{"formula": "BiSbSeTe2", "case": "sheet", "xc": "r2SCAN meta-GGA", "remark": "doubtful", "ionization energy [eV]": 5.24}
{"formula": "SnS2", "case": "sheet", "xc": "PW91", "ionization energy [eV]": 6.87}
{"formula": "MoWSe₄", "case": "atomically thin sheet", "xc": "HSE03", "ionization energy [eV]": 5.52}
{"formula": "SnGeS₂Se₂", "case": "atomically thin sheet", "xc": "WC", "ionization energy [eV]": 5.79}
{"formula": "HgCdBr₄", "case": "atomically thin sheet, in-plane uniaxial ε = +0.8%, ⊥ shortest lattice translation", "xc": "DFT (PBE)", "ionization energy [eV]": 7.07}
{"formula": "As", "case": "atomically thin sheet", "xc": "r2SCAN meta-GGA", "remark": "doubtful: it relaxed to a cell whose proportions differ from the given one's by over 8%", "ionization energy [eV]": 4.96}
{"formula": "MoSSe", "case": "sheet, -1.5% biaxial strain in its plane", "xc": "SCAN", "ionization energy [eV]": 5.74}
{"formula": "HfS₂", "case": "atomically thin sheet", "xc": "DFT (PBEsol)", "ionization energy [eV]": 6.33}
{"formula": "Bi2Te2S", "case": "sheet, +1.2% uniaxial strain along a shortest lattice vector", "xc": "DFT (PBE)", "ionization energy [eV]": 5.49}
{"formula": "Ge2SbScSe5", "case": "sheet, +2% biaxial strain in its plane", "xc": "WC", "remark": "doubtful", "ionization energy [eV]": 5.28}
{"formula": "MoW₂S₃Se₃", "case": "atomically thin sheet", "xc": "r2SCAN meta-GGA", "remark": "doubtful", "ionization energy [eV]": 5.55}
{"formula": "WCrO6", "case": "sheet", "xc": "HSE06 hybrid DFT", "remark": "doubtful", "ionization energy [eV]": 10.17}
{"formula": "Sn₃GeSe₄", "case": "atomically thin sheet", "xc": "HSE06@PBE", "remark": "doubtful", "ionization energy [eV]": 4.87}
{"formula": "BiTeCl", "case": "atomically thin sheet", "xc": "PBE+D3", "remark": "doubtful", "ionization energy [eV]": 6.00}
{"formula": "InYSe₂Cl₂", "case": "atomically thin sheet, using the YInTe₂Cl₂ cell parameters", "xc": "RPBE", "remark": "doubtful", "ionization energy [eV]": 6.54}
{"formula": "GeSe", "case": "atomically thin sheet, +6% in-plane biaxial strain", "xc": "r2SCAN meta-GGA", "ionization energy [eV]": 5.47}
{"formula": "Cr2IBr5", "case": "sheet, +2% biaxial strain in its plane", "xc": "HSEsol", "remark": "doubtful", "ionization energy [eV]": 7.39}
{"formula": "MoO₃", "case": "atomically thin sheet", "xc": "revTPSS", "ionization energy [eV]": 8.53}
{"formula": "GeSb₂SeTe₃", "case": "atomically thin sheet, +1.5% in-plane biaxial strain", "xc": "revPBE", "remark": "doubtful", "ionization energy [eV]": 5.12}
{"formula": "Bi₂SeTe₂", "case": "atomically thin sheet", "xc": "r2SCAN meta-GGA", "ionization energy [eV]": 5.60}
{"formula": "AlCuTe₂", "case": "atomically thin sheet, +6% in-plane uniaxial strain perpendicular to the shortest lattice vector, other dimensions fixed", "xc": "DFT (PBEsol)", "ionization energy [eV]": 4.50}
{"formula": "HfSeO", "case": "atomically thin sheet", "xc": "rSCAN", "remark": "doubtful", "ionization energy [eV]": 3.93}
{"formula": "HgGeSe₂", "case": "atomically thin sheet", "xc": "DFT (PBEsol)", "remark": "doubtful", "ionization energy [eV]": 5.44}
{"formula": "HgI₂", "case": "atomically thin sheet", "xc": "r2SCAN meta-GGA", "ionization energy [eV]": 6.51}